Simulation summary

We ran HSE06 on r2SCAN geometries on an In atom (bonded to 5 O at 2.04 to 2.61 Å) in amorphous InGaZnO4 of low density (4.75 g/cm³) (defect-free, quenched sample 4) (remark: such values missed their lab check, which had only other elements; a learned potential made the glass) and found that its quadrupole coupling C_Q of ¹¹⁵In is -242 MHz.

We ran r2SCAN + T-matrix and Boltzmann transport on substitutional Er on the Al site (Er_Al) in w-aluminium nitride (uncharged defects, concentration 1×10^20 cm^-3) (remark: this method missed its lab check) and found that its lattice thermal conductivity at 300 K (perpendicular to c) is 113 W/(m K) and its lattice thermal conductivity at 300 K (along c) is 117 W/(m K).

We ran one-shot HSE06 on r2SCAN+rVV10 orbitals and geometries on a free-standing (001) film of 6 cation layers cut from tetragonal (P42/nmc) ZrO2 (indexed on a 3.6 × 3.6 × 5.2 Å cell, with 4 H2O taken up on each face per 26 Å² cell) (remark: not checked against measurements) and found that its energy of the crystal that it was cut from relative to the bulk monoclinic (P21/c) phase is 96.6 meV per cation.

When the reaction Zr* + F* + HNMe2(g) → Zr(NMe2)* + HF(g) at a top Zr atom (originally bonded to 6 F) on β-ZrF₄ (100) surface (1.54 nm^2 surface supercell) is calculated with r2SCAN+rVV10 (remark: not checked against measurements), the reaction energy of the ligand's uptake is 0.62 eV.

We ran LAK + Boltzmann transport with a constant mean free path on TiAl3-type HfGa₃ (r2SCAN-optimized geometry) (remark: the same calculation in r2SCAN missed its lab check; the mean Hall coefficient's sign depends on the scattering that is assumed) and found that its ordinary weak-field Hall coefficient at 295 K (negative if electron-like) (field along a) is 2.32 ×10⁻¹⁰ m³/C, its ordinary weak-field Hall coefficient at 295 K (negative if electron-like) (field along c) is 2.41 ×10⁻¹⁰ m³/C and its ordinary weak-field Hall coefficient at 295 K (negative if electron-like) (averaged over directions) is 2.35 ×10⁻¹⁰ m³/C.

When gaseous MnO3Cl (name: chlorotrioxomanganese) is calculated with binary-encounter-Bethe (BEB) theory on Hartree-Fock orbitals with an ωB97M-V threshold (remark: not checked against measurements; its ionization threshold is unsure; Hartree-Fock's electronic state may differ from DFT's), the total electron-impact ionization cross section at 15 eV is 0.480 Å², the total electron-impact ionization cross section at 20 eV is 1.99 Å², the total electron-impact ionization cross section at 30 eV is 4.81 Å², the total electron-impact ionization cross section at 50 eV is 7.64 Å², the total electron-impact ionization cross section at 70 eV is 8.64 Å² and the total electron-impact ionization cross section at 100 eV is 8.94 Å².

We ran ωB97M-V/SMD//B3LYP-D4 on the aqueous cleavage of the Si-O bond of Si(OH)2F-OSi(OH)3 (a cluster model of SiO2) by H2SO4 (3 further explicit waters, etchant at 1 mol/L, its parts already together, associative path) (remark: this method missed its lab check; in ωB97M-V/SMD it lies below a neighboring minimum, so is no barrier from that side) and found that its Gibbs energy of the first transition state relative to the separated reactants (Si-O forms and H transfer, 25 °C) is 40.7 kJ/mol.

When the reaction Ir(acac)(CO)2* + O* → Ir(CO)2* + CH3C(O)2CHC(CH3)O* on Ir(211) (acac: acetylacetonate) is calculated with harmonic transition-state theory on r2SCAN+rVV10//rev-vdW-DF2 (remark: the same calculation in rev-vdW-DF2 missed its lab check on barriers; the saddle is only one stage's, and another may be higher; DFT didn't follow the whole path; the saddle is mainly another motion than the bond's breaking), the log10 of the forward rate constant in s⁻¹ (200 °C, per site at unit coverages) is -14.8, the log10 of the forward rate constant in s⁻¹ (300 °C, per site at unit coverages) is -10.3, the log10 of the forward rate constant in s⁻¹ (400 °C, per site at unit coverages) is -7.1 and the log10 of the backward rate constant in s⁻¹ (300 °C, per site at unit coverages) is -3.7.

We ran B2GP-PLYP-D3(BJ)//ωB97X-D3(BJ) on the gas-phase electron–SeCl₄ collision process yielding the SeCl₃⁺ fragment ion, a neutral Cl atom and 2 free electrons (remark: not checked against measurements) and found that its thermochemical threshold energy at 0 K is 9.90 eV.

We ran B3LYP-D4/C-PCM with 12 explicit outer waters on aqueous C3H7NO2S (singlet, protonated at amine N and thiol S; ligand, in any protonation state: L-cysteinate) and found that its mean number of hydrogen bonds donated to the outer waters is 2 and its mean number of hydrogen bonds accepted from the outer waters is 4.3.

When an O atom (neighbours Zn at 1.86 Å (which has 4 O), Zn at 1.87 Å (3 O), Zn at 1.95 Å (4 O); 2.81 Å from the defect) at an O vacancy holding two H (charge 0; as two H on metals; the missing O was bonded to 4 Zn; nearest metals Zn at 1.7 Å, Zn at 1.8 Å, Zn at 2.8 Å, Zn at 2.9 Å and Zn at 3.7 Å) in amorphous ternary oxide containing gallium and zinc in a mole ratio of 1 to 5 is calculated with HSE06 ΔSCF on r2SCAN geometries (remark: not checked against measurements; a learned potential made the glass), the core-level O 1s binding-energy shift (relative to its element's mean in the defect-free film) is -0.52 eV.

We ran DFT (r2SCAN) on antipolar orthorhombic ZrO₂ (space group Pbca) with substitutional germanium at 6.25% of cation sites and charge-uncompensated vacancies at 1.56% of O sites (relaxed lattice parameters and positions (zero stress), one Zr₃₀Ge₂O₆₃ SQS, no configurational averaging) (remark: not checked against measurements) and found that its shortest edge of the pseudocubic cell is 5.044 Å, its middle edge of the pseudocubic cell is 5.099 Å and its longest edge of the pseudocubic cell is 5.259 Å.

We ran ωB97M-V//r2SCAN+rVV10 on SiHMe3 adsorbed on Si(100)-(2×1), with one Cl on each dimer atom (adsorbed as the whole molecule, 0.85 per square nanometre) (remark: not checked against measurements) and found that its adsorption energy (negative if bound) is -0.31 eV.

When an O atom (neighbours Ga at 1.87 Å (which has 4 O), Zn at 2.00 Å (5 O), In at 2.12 Å (5 O)) in amorphous oxide with a metal composition of In:Ga:Zn = 1:3:2 (defect-free, melt-quenched sample 1, broadened by 1 eV, energy scale aligned to the experimental peak of ZnO) is calculated with r2SCAN with half a core hole (remark: not checked against measurements; a learned potential made the glass), the peak cross-section of the O K-edge absorption (1st of 3 peaks) is 1.13 Mb, the peak cross-section of the O K-edge absorption (2nd of 3 peaks) is 0.69 Mb and the peak cross-section of the O K-edge absorption (3rd of 3 peaks) is 0.85 Mb.

When L21 LaAg₂In (r2SCAN-optimized geometry) is calculated with PBEsol + Boltzmann transport with a constant mean free path (remark: the same calculation in r2SCAN missed its lab check; the lattice has imaginary phonons at 295 K in one or more functionals), the apparent carrier density from the size of the mean Hall coefficient at 295 K is 1.56 ×10²² cm⁻³ and the Hall mobility at 295 K per nm of mean free path is 2.17 cm²/(V s).

We ran optB88-vdW//rev-vdW-DF2 on breakdown of CC(C)O already adsorbed on molybdenum (110) into CCO* and adsorbed C (remark: not checked against measurements) and found that its reaction energy (each species adsorbed separately) is -0.67 eV.